Computed values

## Hf5SnN6 in C2/m
PET-OMat-S (machine-learned potential) results
lowest zone-centre optic mode frequency (negative when imaginary): 75.48 cm⁻¹

## LiPtAuGa in F-43m
PET-OMAD-S (machine-learned potential) results
lowest zone-centre optic mode frequency (negative when imaginary): 122.9 cm⁻¹

## RuCo2PtSi8 in Pmmm
MACE-MPA-0 (machine-learned potential) results
lowest zone-centre optic mode frequency (negative when imaginary): 53.72 cm⁻¹

## GaBP2 in R3m, (0001)-plane biaxial strain: -4.5%, cell clamped out of plane
DFT-PBEsol results
lowest zone-centre optic mode frequency (negative when imaginary): 109.9 cm⁻¹

## InSbSe2Te in R3m
PET-MAD-S 1.6+D3(BJ) (machine-learned potential) results
lowest zone-centre optic mode frequency (negative when imaginary): 44.04 cm⁻¹

## TaVGe2Si2 in Cm
PET-OMAD-S (machine-learned potential) results
lowest zone-centre optic mode frequency (negative when imaginary): 146.5 cm⁻¹

## β-quartz SiO2, under biaxial strain of +1.5% in the (0001) plane
PET-OMat-S (machine-learned potential) results
lowest zone-centre optic mode frequency (negative when imaginary): -69.21 cm⁻¹

## NbCo2Al in P4/mmm
DFT-PBE results
lowest zone-centre optic mode frequency (negative when imaginary): 162.3 cm⁻¹

## MgAl2 in Fd-3m, (001)-plane biaxial strain: +1.5%, cell clamped out of plane
DFT-PBE results
lowest zone-centre optic mode frequency (negative when imaginary): 108.4 cm⁻¹

## Ba2TiRuO6 in Amm2
MACE-MPA-0 (machine-learned potential) results
lowest zone-centre optic mode frequency (negative when imaginary): 19.04 cm⁻¹

## ScAlO3 in R3c
rigid-ion Morse (force field) results
lowest zone-centre optic mode frequency (negative when imaginary): 216.1 cm⁻¹

## GaSb, +1.6% axial strain in the [001] direction
DFT-PBEsol results
lowest zone-centre optic mode frequency (negative when imaginary): 218.6 cm⁻¹